First-principles data

La2RuSi3 (Fmmm) by r2SCAN → real part of the dielectric constant at a wavelength of 633 nm 4.6, imaginary part of the dielectric function at 633 nm 16
orthorhombic Au8Sr3 (No. 71) by r2SCAN → bare Drude plasma energy 4.00 eV, lowest of the three principal unscreened plasma energies 3.16 eV, ħω of the lowest plasmon 7.69 eV, localised surface plasmon Q factor (−ε1/ε2) for 633 nm light 0.68, solar absorptance at zero transmittance 43 %, visible light transmittance of a 10 nm film 47 %
monoclinic KO8Se2Y (No. 12) by r2SCAN → number of electrons in occupied 2p states per O atom 4.9, VBM-referenced center of mass of the occupied O 2p partial DOS -1.92 eV
Ti3Pt (Pm-3n) by r2SCAN → electronic density of states at the Fermi level N(EF) 0.71 per eV per atom
monoclinic AlCa2MoO6 (No. 14) by r2SCAN+U → me*[010] 0.99 m_e, electron effective mass along [100] 1.9 m_e
PdCu5Au6 (Immm) by r2SCAN → formation energy per atom -0.1 eV atom⁻¹
triclinic F6HKTi (No. 1) by r2SCAN shifted to the HSE06 gap → long-wavelength refractive index 1.46, ion-clamped dielectric constant 2.13, refractive index at a wavelength of 589 nm 1.47, optical birefringence (λ → ∞) 0.058, refractive-index anisotropy at 589 nm 0.061, Abbe number 57
Ba8Ga2Sn (C2/m) by r2SCAN → mean Ba Bader volume 38.4 Å3, mean Ga Bader volume 56.3 Å3, mean Sn Bader volume 67.6 Å3